First-principles data

crystal, space group, method, net magnetization [μB/atom]
orthorhombic ScYGe₃, C222₁, r2SCAN, 0.00
SbAs3Se6, P21, LDA, 0.00